Simulation summary

Formula	Symmetry	Theory	Remark	E_f [eV atom⁻¹]
VN4	P-1	r²SCAN	not the ground state; doubtful	0.2
ScCu2Ni2In	P-4m2	r²SCAN	-	-0.3
Hf3TiP4	P2/c	PBEsol	-	-1.3
Mn2FePtNi2	P4mm	PBEsol	-	0.0
Mg2LaAu2Ga2	R-3m	HSE06	doubtful: it includes the strain energy of another functional's geometry	-0.6
GaIn3AlN5	R3m	PBEsol	-	-0.3
C12H16NiO2S8	P-1	TM	doubtful: it includes the strain energy of another functional's geometry	-0.1
MoCoGaC	P-3m1	r2SCAN+rVV10	-	-0.1
MgCd3S4	I-42m	PET-OMat-S (machine-learned potential)	-	-0.8
CoLi7	Fm-3m	PET-OMat-S (machine-learned potential)	not the ground state	0.2
Y3Sc3AsTe5	Cm	r²SCAN	-	-1.5
Mg4STe3	P3m1	PET-OMat-S (machine-learned potential)	-	-1.0